Q: What does r2SCAN give for a hydroxyl's H at interstitial H (charge -1; with two electrons trapped on metals) in a-InGaZnO₄ (remark: such values missed their lab check, which had only other elements; a learned potential made the glass; some sites may ionize in a larger cell; some sites aren't minima in HSE06; most sites include a lasting rearrangement of the glass; most sites are probably less stable than at charge +1)?
A: The size of the quadrupole coupling C_Q of ²H (mean over 63 sites) is 0.241 MHz, the size of the quadrupole coupling C_Q of ²H (lowest of 63 sites) is 0.149 MHz, the size of the quadrupole coupling C_Q of ²H (highest of 63 sites) is 0.307 MHz, the scatter (1σ) of the size of the quadrupole coupling C_Q of ²H (over 63 sites) is 0.038 MHz, the size of the quadrupole coupling C_Q of ²H (mean over the 4 sites where its O is bonded to 2 Ga) is 0.218 MHz and the size of the quadrupole coupling C_Q of ²H (mean over the 3 sites where its O is bonded to 2 Ga and 1 Zn) is 0.255 MHz.